First-principles data

1. dissociation of adsorbed CH$_{2}$CO into adsorbed CHCO and H on Mo(110): optB88-vdW//rev-vdW-DF2 (remark: not checked against measurements) energy change of the surface reaction, each species adsorbed on its own -0.47 eV
2. bare NiSi(010), in the setting Pnma, whose b is the shortest axis, reaction HfCl4 → HfCl3* + Cl* (with further changes of bonds), 1.13 nm² cell: rev-vdW-DF2//r2SCAN+rVV10 (remark: not checked against measurements; other bonds change too; the product is barely a minimum; the slab has a lower form) ΔE, separated reactants → adsorbed products -1.31 eV
3. methylated a-SiO$_{2}$ representing SiOCH, with surface densities of 2.8 nm⁻² for Si-CH$_{3}$ and 1.4 nm⁻² for OH, reaction [C4H12NSi]* + Ru(chd)(CO)3 → [C4H12NSi]Ru(chd)(CO)2* + CO (Ru(chd)(CO)3 = tricarbonyl(1,3-cyclohexadiene)ruthenium) at a full inhibitor layer of bis(dimethylamino)dimethylsilane (bound by SiMe2(NMe2)2 + H* → SiC4H12N* + C2H7N; 0.7 per nm²), slab cell with a surface area of 1.45 nm²: rev-vdW-DF2//r2SCAN+rVV10 (remark: not checked against measurements; one patch of a glass that a learned potential made; the slab may have a lower form) ΔE, separated reactants → adsorbed products 0.71 eV, overall energy change of reaction from isolated reactants to isolated products 0.82 eV
4. Si(001)-(2×1):H surface, apart from the reacting sites, reaction GaCl3(g) → GaCl2* + Cl* (dissociative adsorption) at the two atoms of one dimer (bare Ge and bare Ge), lateral cell area of 2.36 nm²: HSE06-D3(BJ)//r2SCAN+rVV10 (remark: not checked against measurements) reaction energy for the lowest-energy site found, from separated reactants to product -2.36 eV